Computed values

thortveitite-type Mg2As2O7 (C2/m) / r²SCAN+rVV10 / ρ_calc 4.00 g cm⁻³ / formation energy with respect to competing phases 7 meV per atom / energy of cohesion 4.79 eV atom⁻¹ [measured: density 3.982 g/cm³ (thortveitite type, directly measured density)]